Compound  System  Theory  Remark  Energy relative to 0.125 perovskite CaTiO3 + 0.875 perovskite CaZrO3 [meV per formula unit]
perovskite CaTiO3 with 7 Zr for Ti in 8 formula units  one quasi-random cell, stress-free  PBEsol  not checked against measurements  37.5